{"compound": "Mg2CdBN3", "space_group": "P6_3/mmc", "system": "lattice fixed to that of Mg2ZnBN3", "method": "r²SCAN", "average nearest-neighbor distance ⟨dNN⟩ [Å]": 1.738, "avg. NN distance at the Cd site (3 neighbors) [Å]": 1.988}
{"compound": "arsenic trioxide", "space_group": "P31c", "system": "P = 10 GPa", "method": "r²SCAN", "remark": "doubtful: two programs disagree under PBEsol", "average nearest-neighbor distance ⟨dNN⟩ [Å]": 1.800, "minimum first-shell coordination distance d_min of O [Å]": 1.788, "maximum first-shell O–neighbour separation r_max [Å]": 1.864}